Task: estimate the v2-sregTM result for hexagonal Hf2CAs (space group No. 194) (-2% equibiaxial strain in (0001)).
Answer: D(E) averaged from about 0.2 eV below to about 0.2 eV above EF 0.530 states/eV per atom

Q: What does HSE06+D3(BJ) give for monoclinic SnZrSe2Te2 (space group No. 8) (-2.4% equibiaxial strain in (100))?
A: The D(E) averaged from about 0.2 eV below to about 0.2 eV above EF is 0.161 states/eV per atom.